Within r2SCAN meta-GGA, Y4Ga2Te in I-42d is found to have a Te 5s orbital occupancy per atom of 1.6, a DOS-weighted average of E − E_F over occupied Te 5s states of -12.67 eV, a Te 5p orbital occupancy per atom of 4.4 and a DOS-weighted average of E − E_F over occupied Te 5p states of -4.44 eV.
Within r2SCAN meta-GGA, Ho2SiO5 in P21/c is found to have a Ho 5d orbital occupancy per atom of 1.2, an occupied Ho 5d band center relative to the valence band maximum of -2.67 eV, a Si 3p orbital occupancy per atom of 0.9, an occupied Si 3p band center relative to the valence band maximum of -3.93 eV, an O 2p orbital occupancy per atom of 5.0 and an occupied O 2p band center relative to the valence band maximum of -2.19 eV.
Within r2SCAN+rVV10, C12H11ClFeO in P21 is found to have an O 2p orbital occupancy per atom of 4.6, an occupied O 2p band center relative to the valence band maximum of -4.12 eV, a Cl 3p orbital occupancy per atom of 5.1 and an occupied Cl 3p band center relative to the valence band maximum of -3.50 eV.
La2Pt15Ag2 in R-3m was studied in r2SCAN meta-GGA, where its Ag 4d orbital occupancy per atom equals 9.8 and its DOS-weighted average of E − E_F over occupied Ag 4d states equals -4.44 eV.